1. Sb$_{4}$Se$_{3}$Te$_{3}$ [Cm, no. 8], 2D sheet, 1-layer-thick film: HSE06@PBE (remark: doubtful) electron affinity (EA) 4.35 eV
2. Ca$_{2}$HgSn [Fm-3m, no. 225], (110) facet, 16.0 Å thick film: DFT-r2SCAN electron affinity (EA) 3.17 eV
3. Sr$_{2}$YTaO$_{6}$ [P2$_{1}$/c, no. 14], (010) facet, 5.9 Å thick film: HISS+SOC electron affinity (EA) 1.42 eV
4. K2MgGeS4 [I-42m], (100) surface, 7.6 Å film: mBEEF electron affinity (EA) 3.10 eV
5. SrO$_{2}$ [C2/c, no. 15], (010) facet, 3.8 Å thick film: mBEEF electron affinity (EA) 1.83 eV
6. Ga$_{3}$Al$_{2}$N$_{2}$P$_{3}$ [I-4m2, no. 119], (100) facet, 7.2 Å thick film: HSE12s electron affinity (EA) 3.97 eV
7. AcHO$_{2}$ [P2$_{1}$, no. 4], (100) facet, 17.0 Å thick film: DFT-PBEsol electron affinity (EA) 1.31 eV
8. HfPo [P6$_{3}$/mmc, no. 194], (10-10) facet, 6.4 Å thick film: DFT-r2SCAN electron affinity (EA) 3.59 eV
9. Ca$_{2}$GeS$_{4}$ [Fddd, no. 70], (001) facet, 7.5 Å thick film: r2SCAN+D3(BJ) electron affinity (EA) 3.70 eV
10. Hf$_{2}$S$_{3}$Se, point defect Te$_{\mathrm{Se}}$ in a sheet, 1 in every 6 substituted: HSE03 electron affinity (EA) 5.09 eV
11. FeSeS [P2$_{1}$3, no. 198], (001) facet, 13.8 Å thick film: DFT-HSE06 electron affinity (EA) 3.55 eV
12. Li$_{2}$CaI$_{4}$ [C2/m, no. 12], (110) facet, 13.0 Å thick film: LAK electron affinity (EA) 2.42 eV
13. RhSbS$_{3}$, 2D sheet: DFT-PBEsol electron affinity (EA) 4.76 eV
14. In$_{2}$TeSe [P-3m1, no. 164], 2D sheet, 1-layer-thick film: TASK (remark: doubtful) electron affinity (EA) 3.43 eV
15. orthorhombic RbSrCl3 [#62], (001) surface plane, 15.2 Å film: DFT-r2SCAN electron affinity (EA) 1.60 eV
16. BeZnTe$_{2}$, slab model of the (010) surface, approximately 8 Å in thickness, {11-20}-oriented with respect to the parent hexagonal axes: DFT-HSE06 electron affinity (EA) 2.87 eV
17. TaAsO$_{5}$, slab model of the (100) surface, ~10 Å thick, indexed on the ordered crystal's axes: DFT-HSE06 electron affinity (EA) 5.00 eV
18. SiC [R3m], sheet, 1 layer: r2SCAN+rVV10 electron affinity (EA) 2.34 eV [experiment: SiC (4H, P63mc): electron affinity = 3.2 eV]
19. HfWO$_{4}$ [I4$_{1}$md, no. 109], (110) facet, 7.2 Å thick film: DFT-PBEsol electron affinity (EA) 4.14 eV
20. CsErS$_{2}$ [R-3m, no. 166], (11-20) facet, 4.0 Å thick film: DFT-r2SCAN electron affinity (EA) 3.41 eV
21. Ti$_{2}$GeO$_{6}$ [P4$_{2}$/mnm, no. 136], (001) facet, 13.2 Å thick film: DFT-r2SCAN electron affinity (EA) 4.31 eV
22. TlCl [Fm-3m], (001) surface, 12.7 Å film: DFT-PBEsol electron affinity (EA) 2.66 eV
23. MgPb$_{4}$Se$_{5}$ [C2/m, no. 12], (100) facet, 18.3 Å thick film: DFT-PBEsol electron affinity (EA) 3.62 eV
24. V$_{3}$PO$_{7}$, slab model of the (11-20) surface, roughly 8 angstroms thick, using the ordered phase's crystallographic axes, outermost vanadium atoms replaced by manganese: PBEsol+U electron affinity (EA) 3.74 eV
25. ZnTiO$_{3}$ [Cmc2$_{1}$, no. 36], (010) facet, 20.5 Å thick film: DFT-r2SCAN electron affinity (EA) 3.73 eV
26. Ag2SbS3 [Imm2], (100) surface, 9.2 Å film: DFT-r2SCAN electron affinity (EA) 4.48 eV
27. CsAuSe$_{2}$S [C2/c, no. 15], (001) facet, 10.6 Å thick film: DFT (LDA) electron affinity (EA) 3.53 eV
28. Cu$_{2}$HgGeS$_{2}$Te$_{2}$ [Fmm2, no. 42], (110) facet, 5.8 Å thick film: DFT (LDA) electron affinity (EA) 5.21 eV
29. CuIn2AsS2 [I-4m2], (100) surface, 8.1 Å film: DFT-PBEsol electron affinity (EA) 4.53 eV
30. CuCoS$_{2}$ [R-3m, no. 166], (11-20) facet, 8.3 Å thick film: HISS electron affinity (EA) 4.79 eV
31. SrSn$_{2}$Te$_{3}$ [P-3m1, no. 164], (11-20) facet, 4.5 Å thick film: HISS electron affinity (EA) 2.75 eV
32. NaBeP [P-6m2], (11-20) surface, 9.1 Å film: mTASK electron affinity (EA) 2.09 eV